In6Al2P5Sb3 [Pm] by r2SCAN → lattice parameter a 7.390 Å, b-axis length 4.268 Å, c 14.22 Å
Sr3Ag2Ga7 [C2/m] by BLYP → density of states within about 0.4 eV of the Fermi energy 0.386 states/eV per atom
Pd2Al [Pnma], (001) surface, 11.7 Å film by HSE06 → WF 4.4 eV
Cl2 F4 Rb2 W1 [C2/m], Se(Cl), site fraction 1/8 by r2SCAN → density of states within about 0.4 eV of the Fermi energy 0.672 states/eV per atom
Ge1 Si3 [Pmmn], (100) surface, 5.8 Å layer with hydrogen surface passivation by HSE06 → theoretical Eg 2.1 eV
Ag1 Au1 La1 Pd1 [R3m] by r2SCAN → lattice parameter a 4.651 Å, c 14.29 Å
Fe5 Ga1 P1 [P4/mmm], neutral Fe(P), supercell of 28 atoms by OFR2 → density of states within about 0.4 eV of the Fermi energy 0.592 states/eV per atom, degree of spin polarisation around EF -39.84 %, total spin moment per cell 45.83 μB, highest spin moment of any atom 2.421 μB
MgSi2O5 [Cmcm], (001) surface, 14.4 Å film by r2SCAN+D3(BJ)-ATM → surface energy σ 1.1 J m-2
As2 La2 O2 Pd1 Zn1 [P-4m2], neutral V(O) (site 2 of 2), supercell of 32 atoms by HSE06 → density of states within about 0.4 eV of the Fermi energy 0.266 states/eV per atom
C2 Hf2 N1 Ti1 [P3m1], neutral V(Ti), 24 atoms per supercell, pure elements as reference by r2SCAN → E_form 6.6 eV
C3 Nb2 Si1 V2 [P3m1] by r2SCAN → lattice parameter a 3.069 Å, c 22.30 Å
Al2 C2 Hf3 V1 [P3m1] by PBEsol → ΔHf -0.6 eV per atom
Hg1 S2 Sn1 [P-1], (001) surface, 9.2 Å thick layer by LDA → E_vac − E_CBM 6.0 eV
Ba1 Ca1 O6 Sr1 Tc1 [I-4] by MS1 → theoretical Eg 0.0 eV
Cu2 Mg4 Y3, (001) surface slab, thickness: approx. 8 Å, indexing: ordered cell, substitution: Lu for outermost Y by WC (remark: doubtful) → density of states within about 0.2 eV of the Fermi energy 0.738 states/eV per atom
Ba1 Sr2 Zn1 [P4mm], (110) surface, 11.4 Å thick layer by r2SCAN+SOC → WF 2.6 eV